Computed values

InAlO3 (space group No. 161), N_{O} defect | the study of a defect (r2SCAN, against HSE06's band edges) | formation energy of the defect with the Fermi level at mid-gap, under growth conditions that favour it 3.07 eV